Simulation summary

1. Sn6S5Se (P-3m1, #164): r2SCAN formation energy from the elements -0.41 eV per atom
2. ordered Mg0.25Hg0.5Zn0.25Te0.75S0.25 (Cm, #8): PBEsol formation energy from the elements -0.42 eV per atom
3. CaMgCu (I4mm): HSE06 formation energy from the elements -0.04 eV per atom
4. CaHfNi2 (P4/mmm): r2SCAN formation energy from the elements -0.26 eV per atom
5. Zr2Nb2CoIrSi4 (C222, #21): BLYP (remark: doubtful: it includes the strain energy of another functional's geometry) formation energy from the elements -0.34 eV per atom
6. NiCo5 (P2/m, #10): r2SCAN+rVV10 formation energy from the elements -0.01 eV per atom
7. LiCaAs (P4/nmm, #129): PBEsol formation energy from the elements -0.70 eV per atom
8. Ti4WCo3 (P4/mmm, #123): HSE06 formation energy from the elements -0.05 eV per atom
9. ordered Cd0.75Zn0.25S0.25Te0.75 (R3m, #160): TM (remark: doubtful: it includes the strain energy of another functional's geometry) formation energy from the elements -0.37 eV per atom
10. MgHg2S3 (Cmc21, #36): r2SCAN formation energy from the elements -0.70 eV per atom
11. RuCu2Al3 (P4/mmm): AM05 formation energy from the elements -0.42 eV per atom
12. Hf2ZrTi3Al6 (C2/m, #12): PET-OMat-S (machine-learned potential) formation energy from the elements -0.39 eV per atom
13. K4BeAs2 (R-3m, #166): SevenNet-l3i5 (machine-learned potential) formation energy from the elements -0.45 eV per atom
14. HfSn2Se6 (C2/m, #12): rev-vdW-DF2 formation energy from the elements -0.63 eV per atom
15. Nb2Ta2CN2 (Imm2): r2SCAN+SOC formation energy from the elements -0.95 eV per atom
16. Be2Zn2TeSe3 (C2): SCAN (remark: doubtful: it includes the strain energy of another functional's geometry) formation energy from the elements -0.74 eV per atom
17. Sc2Mg (Cmcm): LDA (remark: doubtful: it includes the strain energy of another functional's geometry) formation energy from the elements 0.00 eV per atom
18. RbTlPb2Cl6 (R3, #146): HSE06 formation energy from the elements -1.39 eV per atom
19. VNbRh6 (P4/mmm, #123): PET-MAD-S 1.6 (machine-learned potential) formation energy from the elements -0.49 eV per atom
20. ordered PbSi0.25Ge0.75 (R3m, #160): LDA formation energy from the elements 0.32 eV per atom
21. Hf3TiPd2 (P4mm): r2SCAN formation energy from the elements -0.49 eV per atom
22. Ag2AlInSeS3 (P1): r2SCAN formation energy from the elements -0.73 eV per atom
23. tetragonal CdAg2I4 (I-42m, #121): HSE06 formation energy from the elements -0.63 eV per atom
24. Ba2CuAu (P63/mmc, #194): PBEsol formation energy from the elements -0.35 eV per atom